Simulation summary

With r2SCAN, harmonic, we obtain for Li3Pd2 (space group R-3m) a min ω_opt(Γ) (r2SCAN, < 0 if imaginary) of 35 cm^-1, a highest Γ-point phonon frequency without LO-TO splitting (r2SCAN) of 408 cm^-1, a lowest r2SCAN vibrational frequency among modes that double the unit cell (negative for an imaginary mode) of 14 cm^-1, a softest unstable phonon frequency calculated with the r2SCAN functional (negative, or 0 if there is none) of 0 cm^-1, a highest phonon frequency calculated with r2SCAN of 446 cm^-1 and a ⟨ωph⟩ (r2SCAN) of 236 cm^-1.
Calculations on Li4PdH4 (space group #139) with r²SCAN yield a magnetization M of 0.00 μB per atom.
With optB86b-vdW, we obtain for In2Al2BiAs3 (space group P3m1) a ρ_calc of 5.34 g/cm^3, an energy relative to the most stable decomposition products of 122 meV atom⁻¹ and an electronic density of states at the Fermi level N(EF) of 0.18 per eV per atom.
Calculations on AtCl4 (space group I41/amd) with r2SCAN+rVV10 yield an enthalpy of formation of -0.40 eV per atom.
Calculations on PbYO2Cl (space group #107) with r²SCAN yield an enthalpy of formation of -2.54 eV per atom.
With r²SCAN, we obtain for SrGa2Ge2O8 (space group #14) an electron density-of-states effective mass of 0.41 m_e, a lightest principal electron mass of 0.41 m_e, an electron effective mass in the heaviest direction of 0.42 m_e, an energy separation to the next conduction band at the CBM of 2.11 eV, a DOS effective mass md* for holes of 6.93 m_e and a smallest principal effective mass of holes of 4.50 m_e.
Calculations on LiPtIn2 (space group Fm-3m) with r2SCAN, for the best-conducting or the mean polarisation (remark: above a zero of ε1 at 1.92 eV that is too damped to count) yield an energy of the first plasmon for the polarisation of highest conductivity or averaged over polarisations of 12.35 eV.
Calculations on TiGaAl2 (space group #139) with GGA-PBEsol yield a bulk resistivity at room temperature of 10.2 μΩ cm.
With r²SCAN, we obtain for NbFe2B4 (space group Immm) a current spin polarization (I_maj − I_min)/(I_maj + I_min) of 0.0 %, a minimum plasma energy ħω_p over all directions of 2.96 eV, a largest principal value of the plasma frequency tensor of 3.44 eV, a bulk resistivity times mean free path, ρ0λ of 17.0 10⁻¹⁶ Ω m², a minimum ρλ over the transport axes of 14.1 10⁻¹⁶ Ω m² and a ρ0λ along the worst transport axis of 19.3 10⁻¹⁶ Ω m².
With r²SCAN, we obtain for scheelite-type sodium pertechnetate (space group #88) a static dielectric constant of 7.4.
Calculations on Cd3Ga4MoO12 (space group #206) with r²SCAN yield a magnetization M of 0.00 μB per atom.
Calculations on Ba2SrMoO6 (space group #225) with HSE06 yield a calculated band-gap energy of 3.53 eV.
With r2SCAN+rVV10, we obtain for HgGaBSe4 (space group #7) an atomic volume of 22.3 Å^3/atom.
Calculations on AgReO4 (space group I41/a) with DD-r2SCANH with spin-orbit coupling yield a calculated band-gap energy of 4.36 eV.
With r²SCAN, we obtain for NbPt3 (space group #59) a magnetization M of 0.00 μB per atom.
In the lab, ThSiSe (tetragonal, P4/nmm) shows a density of 7.96 g/cm³ (directly measured density). With r2SCAN+rVV10, we obtain for ThSiSe (space group #139) a ρ_calc of 8.01 g/cm^3, a cohesion energy of 5.99 eV per atom and an electronic density of states at the Fermi level N(EF) of 0.14 per eV per atom.
With r²SCAN, we obtain for Sc8O11 (space group #2) a static dielectric constant of 17.2.
Calculations on CdClF (space group #62) with r2SCAN+D4 yield a magnetization M of 0.00 μB per atom.
Calculations on CsSnBr2F (space group P21/c) with r2SCAN+rVV10 yield an atomic volume of 34.1 Å^3/atom.
Calculations on NbPS (space group Immm) with r2SCAN+rVV10, from the optical spectrum yield a free-carrier plasma frequency ωp of 2.73 eV.
Calculations on sodium disulfide (space group #187) (temperature: 300) with Boltzmann equation in PET-MAD (on a structure that the potential relaxed and DFT didn't) yield an isotropic average of the lattice thermal conductivity κl at 300 K from MLP-based BTE calculations of 1.60 W m-1 K-1, a BTE-calculated κ_latt in the direction of easiest heat flow at 300 K (ML interatomic potential) of 2.00 W m-1 K-1, a lattice thermal conductivity along the least conductive direction at 300 K (BTE, machine-learned potential) of 1.00 W m-1 K-1, a κL anisotropy (max/min) at 300 K from the phonon BTE with an ML potential of 2.00, an average lattice thermal conductivity without isotope scattering at 300 K from the Boltzmann transport equation with a machine-learned interatomic potential of 1.70 W m-1 K-1 and a mean frequency-normalised phonon linewidth at 300 K from MLIP-based Boltzmann transport of 4.6 %.
Calculations on MgHgO2 (space group #166) with r²SCAN yield an electron density-of-states effective mass of 1.90 m_e, a lightest principal electron mass of 0.37 m_e, an electron effective mass in the heaviest direction of 1.15 m_e, an energy separation to the next conduction band at the CBM of 3.14 eV, a DOS effective mass md* for holes of 4.50 m_e and a smallest principal effective mass of holes of 1.42 m_e.
With HSE06+D3, we obtain for Cd2SeBr2 (space group #156) an enthalpy of formation of -0.75 eV per atom.
With r2SCAN+rVV10, we obtain for Na2YInO4 (space group #166) a ρ_calc of 5.04 g/cm^3, an energy relative to the most stable decomposition products of 20 meV atom⁻¹ and a cohesion energy of 5.08 eV per atom.
Calculations on La2CdS4 (space group #122) with r2SCAN, of the electrons alone, at long wavelengths yield an optical anisotropy Δn of 0.070 and a refractive index n of 2.720.
With r2SCAN+U, we obtain for Ni3MnO4 (space group #221) a magnetization M of 0.00 μB per atom.
With r²SCAN, we obtain for lead bromofluoride (space group #187) a magnetization M of 0.00 μB per atom.
With r2SCAN+rVV10, we obtain for LuSeCl (space group #59) a largest principal effective mass of holes of 37.59 m_e, a vertical energy spacing from the valence band edge to the next band below of 0.38 eV, a minimum CB to CB+1 separation ΔE_min around the CBM of 0.00 eV, a minimum energy spacing between the highest and second-highest valence bands near the band edge of 0.30 eV, a smallest principal electron effective mass in the layer plane of 0.84 m_e and an in-plane electron mass anisotropy m*_max/m*_min of 1.2.
Calculations on K2ZnPF (space group #194) with r2SCAN+rVV10 with independent particles and HSE06's gap, where absorption reaches 1 per μm yield an optical absorption edge taken at α = 1 μm⁻¹ of 2.13 eV.
Calculations on TlAs (space group #164) with r²SCAN yield a ρ_calc of 8.52 g/cm^3, a cohesion energy of 2.42 eV per atom and an electronic density of states at the Fermi level N(EF) of 0.553 per eV per atom.
With r2SCAN+rVV10 with independent particles and HSE06's gap, at long wavelengths, we obtain for Rb3TaO4 (space group #62) (gap: HSE06, wavelength: 420, thickness: 500) an independent-particle refractive index in the long-wavelength limit of 1.67 and a long-wavelength birefringence in the independent-particle approximation of 0.002.
With r²SCAN, we obtain for KNa2AgO2 (space group #58) a ρ_calc of 3.47 g/cm^3, an energy relative to the most stable decomposition products of 0 meV atom⁻¹ and a cohesion energy of 3.05 eV per atom.